Simulation summary

- ordered Mg0.5Zn0.5O (space group Pmc21), Na_Mg, ordered alloy: DD-RSH-CAM (remark: the host's gap may be too wide; this method missed its lab check) (+/0) level relative to the valence band maximum 1.66 eV, (+/0) level's depth below the conduction band minimum 4.07 eV, (0/−) level relative to the valence band maximum 2.28 eV, (0/−) level's depth below the conduction band minimum 3.45 eV
- additional cobalt atom in the amorphous Y2O3 matrix, ground-state site in each structural model, averaged over models: PBEsol on r2SCAN geometries (remark: not checked against measurements; a learned potential made the glass) (3+/2+) level relative to the valence band maximum 0.92 eV, (2+/+) level relative to the valence band maximum 1.63 eV
- wurtzite ZnO, Ir_Zn, spin-polarized, total moment 0 μB at charge state +3 and 1 μB at charge state +2: DD-r2SCAN (3+/2+) level relative to the valence band maximum 1.01 eV, (3+/2+) level's depth below the conduction band minimum 2.34 eV
- rhombohedral YOF, Ag_i: DD-RSH-CAM (remark: a lower state may be missing; less sure for a partly filled d or f shell; the host's gap may be too wide; this method missed its lab check) (+/−) level relative to the valence band maximum 6.82 eV, (+/−) level's depth below the conduction band minimum 1.71 eV